DFT (r2SCAN) gives ZnNbF6 in P21/c a net moment of 0.00 μB per atom.